Calculated properties

| compound | symmetry | system | method | remark | result |
|---|---|---|---|---|---|
| monoclinic HfO2 | No. 14 | H_i–N_O complex, charge +2, on the O site with 3 Hf at 2.04 to 2.14 Å, atom: Hf with 6 O at 2.08 to 2.21 Å and 1 N at 2.27 Å, 2.3 Å from the defect | r2SCAN ΔSCF | such values missed their lab check, which had only other elements; the frozen core may make Hf's shifts 10 to 20% too large | E_B(Hf 4f) − E_B(Hf 4f, perfect crystal) 0.39 eV; Hf 4f BE shift due to initial-state effects, relative to the perfect lattice 0.42 eV; final-state contribution to the Hf 4f core-level shift relative to the perfect crystal -0.03 eV |
| the asymmetric 105° grain boundary (3 -1 -4)/(-1 -5 4) in C54 TiSi2 | - | with a the shortest axis and c the longest | RPBE | not checked against measurements | interfacial energy of the grain boundary 1.36 J m-2 |
| amorphous Al2O3 film surface with an areal OH density of 7.2/nm² | - | H2 adsorbed on a full inhibitor layer of isopropanol (bound by iPrOH + OH* → C3H7O* + H2O; 3.6 per nm²), A = 1.11 nm² per cell | rev-vdW-DF2//r2SCAN+rVV10 | r2SCAN+rVV10 missed its lab check on layers' densities and losses; one patch of a glass that a learned potential made; the slab has a lower form | molecular adsorption energy (negative if bound) -0.09 eV |
| Sc(cyclo[CCHCHCHCH])CpCl adsorbed on Al/Sc-terminated Al3Sc(111) | - | - | rev-vdW-DF2 | - | smallest bond length between Sc of the adsorbate and Al of the surface 2.79 angstrom; smallest bond length between C of the adsorbate and Al of the surface 2.17 angstrom; smallest bond length between C of the adsorbate and Sc of the surface 2.45 angstrom; smallest bond length between Cl of the adsorbate and Sc of the surface 2.59 angstrom; longest Sc–C bond in the adsorbed species 2.49 angstrom; length of the longest C-C bond within the adsorbed species 1.47 angstrom |
| amorphous Ga-Zn oxide (Ga:Zn = 1:5) | - | Zn atom (bonded to 4 O; 4.00 Å from the defect) (the higher in shift of 2 such) at an O vacancy holding one H (charge -1; as H on metal; the missing O was bonded to 1 Ga and 3 Zn; nearest metals Zn at 1.4 Å, Zn at 1.9 Å, Zn at 2.0 Å, Ga at 2.3 Å and Zn at 3.3 Å) | DFT-r2SCAN | not checked against measurements; a learned potential made the glass; it may ionize in a larger cell; metals trap two of the electrons, and in HSE06 such forms are almost never as stable as charge +1; without the cell's charged background, about 0.2 eV higher per unit of positive charge; with the core hole its sign may differ | initial-state Zn 1s core-level binding energy shift relative to the Zn average in the defect-free film -0.21 eV; Zn 1s binding energy shift without final-state effects, relative to the same atom in the absence of the defect -0.17 eV |
| L12 NbRh3 | - | - | PBEsol + Boltzmann transport with electron-phonon scattering | the same calculation in r2SCAN missed its lab check | intrinsic (phonon-limited) resistivity ρ at 295 K 8.02 uOhm cm; λ_mfp at 295 K, from ρλ/ρ_e-ph 11.5 nm |
| diamond cubic Si | Fd-3m | C on Si's site next to interstitial Cl, charge -1, atom: Si with 1 C at 1.89 Å and 3 Si at 2.30 to 2.44 Å, 1.9 Å from the defect | r2SCAN ΔSCF | such values missed their lab check; one k-point can split like atoms by about 0.3 eV; the frozen core may make Si's shifts 10 to 20% too large | E_B(Si 2p) − E_B(Si 2p, perfect crystal) -0.11 eV; Si 2p BE shift due to initial-state effects, relative to the perfect lattice -0.10 eV; final-state contribution to the Si 2p core-level shift relative to the perfect crystal -0.01 eV |
| gas-phase reaction Hf(NMe2)3(OH) → Hf(NMe2)2(OH) + NMe2 | - | - | r2SCAN-D4//PBE0-D3(BJ) | not checked against measurements | BDE_298 360.3 kJ mol⁻¹ |